crystal; case; method; remark; result
amorphous In-Zn-O with In:Zn = 1:5; "Zn atom (bonded to 4 O; 2.05 Å from the defect) at an O vacancy with one H 4.0 Å away (charge -1; as H on metal; the missing O was bonded to 4 Zn; the metals nearest to the vacant site are In at 1.9 Å, Zn at 2.0 Å, Zn at 2.0 Å, Zn at 2.0 Å and In at 3.2 Å)"; HSE06 on r2SCAN geometries; "such values missed their lab check; a learned potential made the glass; it may ionize in a larger cell; metals trap two of the electrons, and in HSE06 such forms are almost never as stable as charge +1"; quadrupole coupling C_Q of ⁶⁷Zn 17.3 MHz
amorphous In-Zn-O with In:Zn = 1:3; Zn atom (bonded to 4 O at 1.90 to 2.03 Å) (the 2nd highest in coupling of 4 such), pristine, quenched model 5; LAK on r2SCAN geometries; "such values missed their lab check; a learned potential made the glass"; quadrupole coupling C_Q of ⁶⁷Zn -19.1 MHz
a-In–Ga–Zn–O with cation ratio In:Ga:Zn = 1:3:6; "Zn atom (bonded to 3 O; 2.49 Å from the defect) at interstitial H (charge -1; as a hydroxyl; nearest metals Zn at 2.3 Å, Zn at 2.5 Å, Ga at 2.6 Å, Ga at 2.6 Å and Zn at 2.7 Å)"; LAK on r2SCAN geometries; "such values missed their lab check; a learned potential made the glass; it may ionize in a larger cell; metals trap two of the electrons, and in HSE06 such forms are almost never as stable as charge +1"; quadrupole coupling C_Q of ⁶⁷Zn -30.6 MHz
amorphous Ga-Zn-O with Ga:Zn = 1:2; "Zn atom (neighbours O at 1.89, 1.95 and 2.09 Å; H at 1.61 Å; nearest metal Zn at 2.89 Å; 1.61 Å from the defect) at interstitial H (charge -1; as H on metal; nearest metals Zn at 1.6 Å, Zn at 1.6 Å, Ga at 3.0 Å, Zn at 3.5 Å and Zn at 3.6 Å)"; LAK on r2SCAN geometries; "such values missed their lab check; a learned potential made the glass; usually not the lowest form at this charge; includes a lasting rearrangement of the glass"; "quadrupole coupling C_Q of ⁶⁷Zn 23.4 MHz; field-gradient asymmetry η 0.51"
amorphous Ga-Zn-O with Ga:Zn = 1:5; Zn atom (bonded to 4 O at 1.94 to 2.06 Å) (the lower in coupling of 2 such), pristine, quenched model 4; r2SCAN with semicore states; "such values missed their lab check; a learned potential made the glass; the sign means little, as η is near 1"; quadrupole coupling C_Q of ⁶⁷Zn -18.3 MHz
amorphous In-Zn oxide (In:Zn = 1:1); "Zn atom (bonded to 4 O; 2.53 Å from the defect) at an O vacancy holding two H (charge 0; as two H on metals; the missing O was bonded to 3 In; nearest metals In at 1.9 Å, In at 2.3 Å, In at 2.4 Å, Zn at 3.2 Å and Zn at 3.3 Å)"; LAK on r2SCAN geometries; "such values missed their lab check; a learned potential made the glass; includes a lasting rearrangement of the glass"; quadrupole coupling C_Q of ⁶⁷Zn 21.2 MHz
amorphous In-Zn oxide (In:Zn = 1:2); "Zn atom (bonded to 4 O; 3.29 Å from the defect) at interstitial H (charge +1; as a hydroxyl; nearest metals Zn at 2.3 Å, Zn at 2.5 Å, In at 2.7 Å, In at 2.7 Å and In at 2.7 Å)"; HSE06 on r2SCAN geometries; "such values missed their lab check; a learned potential made the glass; the sign means little, as η is near 1"; quadrupole coupling C_Q of ⁶⁷Zn -18.5 MHz
amorphous Ga-Zn-O with Ga:Zn = 1:1; "Zn atom (bonded to 5 O; 3.70 Å from the defect) at an O vacancy with one H 2.2 Å away (charge -1; as H on metal; the missing O was bonded to 1 Ga and 3 Zn; the metals nearest to the vacant site are Ga at 1.5 Å, Zn at 1.7 Å, Zn at 1.8 Å, Zn at 2.0 Å and Ga at 3.3 Å)"; LAK on r2SCAN geometries; "such values missed their lab check; a learned potential made the glass; metals trap two of the electrons"; quadrupole coupling C_Q of ⁶⁷Zn -18.5 MHz